First-principles data

Crystal  Symmetry  System  Method  Remark  Result
bilayer of GaSe-type GaInSe2 (Se-In-Ga-Se from the bottom) on GaSe-type GaInSe2 (Se-Ga-In-Se from the bottom) sliding from AbbA BaaB to AbbA CbbC stacking  -  sites labeled bottom to top, uppercase for anions and lowercase for cations  DFT-LDA  not checked against measurements  lattice constant (fixed at the lone layer's) 3.823 Å; sliding barrier (out of AbbA BaaB stacking) 16.48 meV per unit cell; sliding barrier per area (out of AbbA BaaB stacking) 1.302 meV/Å²; sliding barrier (out of AbbA CbbC stacking) 13.83 meV per unit cell; peak interlayer shear stress (out of AbbA BaaB stacking) 273 MPa
cubic trinickel silicide (Ni3Si)  Pm-3m  Pd diffusing interstitially  r2SCAN meta-GGA  not checked against measurements  migration barrier (in all three dimensions) 1.47 eV; solution energy at the highest saddle (against bulk Pd) 5.41 eV